Q: What does GGA-PBEsol give for AlCoNi (space group P3m1) (biaxial ε∥ = -2.25%, (10-10) plane)?
A: The volume is 11.1 Å³ per atom.

Q: What does rSCAN give for PdHgPb4 (space group I422)?
A: The density of states within about 0.2 eV of the Fermi level is 0.392 states/eV per atom.

Q: What does GGA-PBEsol give for B2Co2FeNi (space group Cm) (+2% equibiaxial strain in (010), other strain components zero)?
A: The spin polarisation near the Fermi level is -49.02 %, the largest spin moment on one atom is 2.047 μB and the mean in-plane stress, positive in tension is 11.04 GPa.

Task: estimate the r²SCAN result for lanthanum scandate (LaScO3) (space group P3m1) (under 4 GPa pressure) (remark: doubtful).
Answer: hole mass (harmonic mean over directions) 2.074 m_e

Task: estimate the LDA result for gallium phosphide (GaP) (uniaxial [110] strain of -2%).
Answer: lowest optical phonon at the zone centre (negative if imaginary) 369.8 cm⁻¹

Task: estimate the PET-OMat-S (machine-learned potential) result for wurtzite InSb (space group P63mc) (+1.2% uniaxial strain along [11-20]).
Answer: energy relative to the unstrained cell 0.773 meV/atom and uniaxial stress, positive in tension 0.574 GPa

Q: What does GGA-PBEsol give for MoS5V (space group I4mm)?
A: The theoretical band gap is 0.00 eV.

Task: estimate the rVV10 result for ClF4NPb4 (space group Cm).
Answer: volume 22.3 Å³ per atom

Task: estimate the r²SCAN result for Ga2InO6Sc (space group R3) (biaxial ε∥ = +0.75%, (0001) plane).
Answer: mean electron effective mass 0.30 electron masses

Q: What does GGA-PBEsol give for FeMnSSe (space group R3m) (biaxial ε∥ = -1.2%, (10-10) plane)?
A: The lattice constant a is 3.504 Å, the lattice constant c is 16.22 Å, the density is 6.486 g/cm³, the mean distance to the nearest neighbour is 2.327 Å, the shortest distance from Mn to its first shell of neighbours is 2.381 Å and the longest distance from Mn to its first shell of neighbours is 2.595 Å.

Task: estimate the LDA result for Pt3S2Se8Sn2 (space group P-3m1).
Answer: density of states within about 0.4 eV of the Fermi level 0.221 states/eV per atom

Task: estimate the HSE06@PBE result for barium hafnium sulfide (BaHfS3) (space group P63/mmc).
Answer: theoretical smallest direct gap 1.078 eV

Q: What does GGA-PBE give for W4Mo (space group I4/mmm)?
A: The density of states within about 0.2 eV of the Fermi level is 0.487 states/eV per atom, the Drude plasma energy (mean over directions) is 7.365 eV, the Drude plasma energy (in the basal plane) is 7.433 eV, the Drude plasma energy (along c) is 7.228 eV, the resistivity times mean free path, ρλ (mean over directions) is 8.181 10⁻¹⁶ Ω m² and the resistivity times mean free path, ρλ (in the basal plane) is 8.025 10⁻¹⁶ Ω m².

Q: What does MACE-MPA-0 (machine-learned potential) give for AsCl2CsSr2 (space group P-6m2)?
A: The lowest optical phonon at the zone centre (negative if imaginary) is 24.61 cm⁻¹.

Task: estimate the PET-MAD-S 1.6 (machine-learned potential) result for BGa6Sb7 (space group R3m).
Answer: shear modulus (Hill average) 33.27 GPa, Young's modulus (Hill average) 82.63 GPa, elastic constant C11 100.0 GPa, elastic constant C12 31.45 GPa, elastic constant C13 25.02 GPa and elastic constant C33 117.2 GPa

Q: What does GGA-PBEsol give for CsFeS2 (space group Immm) (+1.5% uniaxial strain along [010], other dimensions held)?
A: The net magnetic moment is 0.00 μB per atom.